First-principles data

With HSE06 at r2SCAN's lattice, we obtain for a complex of Mg replacing In and O replacing P in InP (q = 0, C3v) a length of the Mg–O bond at the defect center in a supercell of 64 lattice sites with single-k-point sampling of 2.116 angstrom.